DFT results

| crystal | symmetry | system | method | remark | result |
|---|---|---|---|---|---|
| Pt(CH3)2(cod) adsorbed on Si-terminated PtSi(011) (axes b < a < c) | - | cod: 1,5-cyclooctadiene | r2SCAN+rVV10//rev-vdW-DF2 | the same calculation in rev-vdW-DF2 missed its lab check on binding energies | harmonic ΔG<sub>ads</sub> at 200 °C, 10 Pa -1.04 eV; harmonic ΔG<sub>ads</sub> at 300 °C, 10 Pa -0.75 eV; harmonic ΔG<sub>ads</sub> at 400 °C, 10 Pa -0.45 eV |
| zircon-type HfSiO<sub>4</sub> | - | N replacing O (NO), charge +3, spin 1, about C1 symmetry, nucleus: O with 1 Si at 1.63 Å and 2 Hf at 2.10 to 2.26 Å, 2.88 Å from the atom with the most spin | HSE06 hybrid DFT | this charge is never the stable one; a lower, rearranged state exists | ¹⁷O HFC principal value A<sub>ii</sub> (lowest in magnitude) -0.60 MHz; ¹⁷O A-tensor eigenvalue of intermediate magnitude -0.74 MHz; ¹⁷O A-tensor eigenvalue of largest magnitude -3.94 MHz; core spin-polarisation contribution to A<sub>iso</sub>(¹⁷O) 0.64 MHz |
| initially clean cubic TaN(100) after adsorption of 10.4 O atoms per nm² | - | cell area 0.77 nm² | r2SCAN+rVV10 | a rebuilt layer, which a real surface needn't reach; r2SCAN+rVV10's magnetism here may be an artefact; the slab may be too thin; the starting surface has a lower form | initial mean Bader charge of surface Ta later bonded to 2 added O 1.90 e; avg. Bader partial charge, surface Ta carrying 2 added O, after modification 2.12 e; average initial length of the Ta–N back bonds left unbroken by the modification, for surface Ta atoms that bond to 2 added O 2.219 Å; mean bond distance from surface Ta carrying 2 added O to its back-bonded N neighbours, intact bonds, after modification 2.137 Å |
| low-density non-crystalline InGaZnO<sub>4</sub> (mass density 5.24 g/cm³) | - | O atom (bonded to 2 In, 1 Ga and 1 Zn at 1.90 to 2.26 Å), pristine, quenched model 5 | r2SCAN with semicore states | such values missed their lab check; a learned potential made the glass | ¹⁷O C_Q -2.18 MHz |
| AlNi<sub>4</sub>Zr<sub>5</sub> | P4/m | cell and coordinates from the r²SCAN meta-GGA | r2SCAN meta-GGA | - | (ρ₀λ)_a, constant mean free path 26.8 ×10⁻¹⁶ Ω m²; c-axis ρ₀λ figure of merit in the constant-mean-free-path approximation 13.7 ×10⁻¹⁶ Ω m²; ρλ product (constant mean free path, from the direction-averaged conductivity) 20.3 ×10⁻¹⁶ Ω m² |
| electron-induced ion-pair dissociation of gaseous S<sub>2</sub>F<sub>10</sub> into SF<sub>5</sub>⁺ and SF<sub>5</sub>⁻ | - | parent molecule: disulfur decafluoride | B2GP-PLYP-D3(BJ)//ωB97X-D3(BJ) | not checked against measurements | 0 K thermochemical threshold energy 7.16 eV |
| zb-Al<sub>0.67</sub>Sc<sub>0.33</sub>N:Gd with Gd on 2.08% of cation sites | - | zero external stress, random alloy modelled by one Al<sub>31</sub>Sc<sub>16</sub>GdN<sub>48</sub> SQS | r2SCAN+rVV10 | - | Q<sub>Bader</sub>(Al), mean 2.48 e; Q<sub>Bader</sub>(Sc), mean 1.86 e; Q<sub>Bader</sub>(Gd), mean 1.82 e; Q<sub>Bader</sub>(N), mean -2.26 e |
| alpha-quartz GeO2 | P3121 | Al on Ge's site, in its lowest form at each charge | HSE06 hybrid DFT | the supercell may bias an open shell's anisotropy; not checked against measurements | lowest principal elastic dipole moment at charge 0 (positive sign: defect expands the lattice) -1.1 eV; middle principal value of the elastic dipole tensor P<sub>ij</sub> at q = 0 (positive = expands the crystal) 0.5 eV; maximum eigenvalue of the elastic dipole tensor P<sub>ij</sub> for q = 0 (positive = expansive) 3.2 eV |
| gas-phase reaction TiI(OMe)3 → Ti(OMe)3 + I | - | - | PBE0-D3(BJ) | - | bond strength as the dissociation enthalpy at T = 298 K 274.6 kJ/mol; reaction entropy at 298 K and 1 bar 171 J/(mol K) |
| free-standing (101) slab of tetragonal (P42/nmc) ZrO<sub>2</sub> with 5 cation layers | - | Miller indices referred to a 3.6 × 3.6 × 5.2 Å cell, under -3% biaxial strain, clean surfaces | one-shot HSE06 on r2SCAN+rVV10 orbitals and geometries | not checked against measurements; the k-mesh can miss a band edge | VBM depth below the mean vacuum level of the two faces 8.20 eV; electron affinity E<sub>vac</sub> − E<sub>C</sub> (avg. of both sides) 2.62 eV; calculated band gap (counting any surface states) 5.6 eV |
| disordered RuO<sub>2</sub> layer on Ru(0001), with 3.8 OH per nm² (a model of ruthenium's native oxide) | - | reaction [C4H9S]* + Ru(tmm)(CO)3 → [C4H9S]Ru(tmm)(CO)2* + CO (Ru(tmm)(CO)3 = tricarbonyl(trimethylenemethane)ruthenium) at a full inhibitor layer of butanethiol (bound by BuSH + OH* → C4H9S* + H2O; 3.8 per nm²), less one molecule per cell,, 1.57 nm² surface unit cell, gas-phase pressure of 10 Pa | transition-state theory on optB88-vdW//r2SCAN+rVV10 | not checked against measurements; its electronic state is in doubt; one patch of a glass that a learned potential made; the reference layer relaxed to a lower form; with estimated vibrations | Arrhenius activation energy for desorption of the gaseous product at 250 °C 0.32 eV; log10[k<sub>des</sub>(product) (s⁻¹)] at 250 °C 11.6 |
| diamond cubic Si | - | N–Sn complex (NSi–SnSi), charge -1, Cs but nearly C3v symmetry, local vibrational mode: the highest of 2 | r2SCAN meta-GGA | - | Δω<sub>harm</sub> (¹⁴N → ¹⁵N at the defect N) -17.6 cm⁻¹ |